Calculated properties

Crystal  Case  Functional  Remark  Result
amorphous SiO2 with 4.1 OH per nm²  O atom (in H2HfO2; bonded to H and Hf; one of 2 alike) of the adsorbed product of the step O-H* + O-Hf(OH)3* → (O)2Hf(OH)2* + H2O (earlier: HfCl4 binds at O-H and loses Cl as HCl, then H2O replaces the grafted group's Cl with OH, releasing HCl (three times)), coverage 0.69 per nm²  HSE06 ΔSCF on r²SCAN+rVV10 geometries  its lab check passed, but had no case like this; one small patch, and a learned potential made the glass; the surface is metastable, as it has a lower form; the product may have lower forms  O 1s binding energy (referenced to the vacuum level of the adsorbate-free surface, calibrated to one measured line) 537.94 eV; O 1s binding energy shift relative to the substrate peak -0.23 eV
hydroxylated monoclinic HfO2(-111), with 2.3 terminal OH and 2.3 bridging OH per nm²  O atom (bonded to C and Si, and to Hf of the surface) of intact adsorbed SiMe3(OMe), coverage 0.76 per nm²  PBEsol ΔSCF on r²SCAN+rVV10 geometries  its lab check passed, but had no case like this; at best metastable, as a reacted form is lower  O 1s binding energy (referenced to the vacuum level of the adsorbate-free surface, calibrated to one measured line) 538.15 eV; O 1s binding energy shift relative to the substrate peak 2.80 eV
hydroxylated α-Al2O3(0001) (15.3 bridging OH/nm²)  surface O atom (bonded to 2 Al, and to Si of the adsorbate; accepting an H bond from O; level with the adsorbate-free surface's top heavy atom) beside the adsorbed product of the step O-H* + Si2Cl6 → O-Si(SiCl3)Cl2* + HCl (SiCl3 = trichlorosilyl), coverage = 0.73/nm2  HSE06 ΔSCF on r²SCAN+rVV10 geometries  its lab check passed, but had no case like this; the product may have lower forms  O 1s binding energy (referenced to the vacuum level of the adsorbate-free surface, calibrated to one measured line) 534.44 eV; O 1s binding energy shift relative to the substrate peak 0.29 eV
bare Ir(111)  O atom (bonded to C) of intact adsorbed CO, coverage 0.98 per nm²  RPBE ΔSCF on r²SCAN+rVV10 geometries  -  binding energy Eb of the oxygen 1s level with respect to the Fermi energy after calibration to one experimental line 532.05 eV
hydroxylated monoclinic ZrO2(-111) surface (4.5 bridging OH/nm²)  surface O atom (bonded to 3 Zr, and to B of the adsorbate; 0.8 Å below the adsorbate-free surface's top heavy atom) beside reacted B2H6 (rearranged), coverage = 0.75/nm2  r²SCAN ΔSCF on r²SCAN+rVV10 geometries  its lab check passed, but had no case like this; other products may be lower  O 1s binding energy (referenced to the vacuum level of the adsorbate-free surface, calibrated to one measured line) 535.98 eV; O 1s binding energy shift relative to the substrate peak 1.32 eV; initial-state term of ΔEB(O 1s) relative to the substrate line 0.81 eV; ΔBE_final(O 1s) vs. substrate peak 0.51 eV
H–Si(111) (one Si–H bond per top-layer atom)  O atom (in H2O4Ru; bonded to H and Ru, and to Si of the surface; one of 2 alike) of reacted RuO4 (split into Ru (on Si), 2 × OH (with H from the slab, on Si) and 2 × O (on Si)), coverage = 0.87/nm2  PBEsol ΔSCF on r²SCAN+rVV10 geometries  its lab check passed, but had no case like this; other products may be lower  O 1s binding energy (referenced to the vacuum level of the adsorbate-free surface, calibrated to one measured line) 537.55 eV
amorphous InGaZnO4 bearing 6.9 OH groups per square nanometer  O atom (in C2H6GaO; bonded to H and Ga, and to Ga of the surface) of the adsorbed product of the step O-GaEt2* + H2O → O-GaEt(OH)* + C2H6 (earlier: GaEt3 binds at O-H and loses Et as C2H6), coverage = 0.86/nm2  PBEsol ΔSCF on r²SCAN+rVV10 geometries  its lab check passed, but had no case like this; one small patch, and a learned potential made the glass; the surface is metastable, as it has a lower form; the product may have lower forms  O 1s binding energy (referenced to the vacuum level of the adsorbate-free surface, calibrated to one measured line) 537.59 eV; O 1s binding energy shift relative to the substrate peak 2.95 eV
adsorbate-free Al(111)  O atom (bonded to 2 H, and to Al of the surface) of intact adsorbed H2O, coverage = 0.91/nm2  r²SCAN ΔSCF on r²SCAN+rVV10 geometries  its lab check passed, but had no case like this  binding energy Eb of the oxygen 1s level with respect to the Fermi energy after calibration to one experimental line 534.29 eV
pristine (010) facet of Pnma NiSi (smallest lattice constant b)  O atom (in C5CrO5; bonded to C; one of 4 alike) of reacted Cr(CO)6 (split into C5CrO5 (on Ni and Si) and CO (on Ni)), coverage = 0.89/nm2  RPBE ΔSCF on r²SCAN+rVV10 geometries  its lab check passed, but had no case like this; the thin slab distorts; the surface is metastable, as it has a lower form; other products may be lower  binding energy Eb of the oxygen 1s level with respect to the Fermi energy after calibration to one experimental line 532.44 eV
(110) surface of molybdenum with a 2×1 superstructure of oxygen in threefold hollows at half-monolayer coverage  O atom (bonded to N, and to Mo of the surface) of intact adsorbed NO, coverage = 0.89/nm2  RPBE ΔSCF on r²SCAN+rVV10 geometries  a bond of the surface opens  binding energy Eb of the oxygen 1s level with respect to the Fermi energy after calibration to one experimental line 530.99 eV